Calculated properties

Calculations on an interstitial O defect in the near-interface region of a SiO2/4H-SiC(11-20) stack (0.0 Å into the amorphous SiO2 from interface 1, bonded to 3 Si at charge +2, bonded to 2 Si at charge -2) with DFT-HSE06 (remark: one site in one model; the defect moves or rebonds away from this site; this method missed its lab check; includes rebonding) yield a ΔQ (0/-2) of 15.5 amu^½ Å.
With PBE0-D3(BJ)/SMD//B3LYP-D4, we obtain for the aqueous cleavage of the Ge-O bond of GeF3-OSi(OH)3 (a cluster model of a silicate of Ge) by HF with H3O⁺ (3 further explicit waters, etchant at 1 mol/L, its parts already together, associative path) (remark: this method missed its lab check) a free energy of the adduct INT4 relative to the isolated reactants at 25 °C of -1.1 kJ mol⁻¹, a Gibbs free energy of the fifth transition state (Ge–O bond cleavage) relative to the separated reactants at 25 °C of 17.0 kJ mol⁻¹ and a ΔG_PC relative to isolated reactants (T = 25 °C) of -2.8 kJ mol⁻¹.